Calculated properties

Within r2SCAN, N on O's site in rutile SnO2 (space group P42/mnm) (remark: this charge state isn't settled) is found to have a net atomic charge of N from Bader analysis, defect charge state +5 of 0.47 e.

Within r2SCAN, the N_i defect in zircon-type ZrSiO4 (remark: this charge state isn't settled) is found to have a net atomic charge of N from Bader analysis, defect charge state +5 of 0.95 e, a net atomic charge of N from Bader analysis, defect charge state +4 of 0.74 e, a net atomic charge of N from Bader analysis, defect charge state +3 of 0.56 e, a net atomic charge of N from Bader analysis, defect charge state 0 of -0.80 e and a net atomic charge of N from Bader analysis, defect charge state -1 of -1.19 e.